With r2SCAN + Landauer transport, we obtain for Ni substituting for Al at the asymmetric 35.4° grain boundary (1 -4 1)/(-11 -4 5) (Σ27) in CsCl-type NiAl (lowest arrangement found, 1.92 antisite atoms per nm²) (remark: this method missed its lab check on pure metals' clean boundaries; includes any change in the boundary's own structure) a RA_doped − RA_clean of 0.096 fΩ m².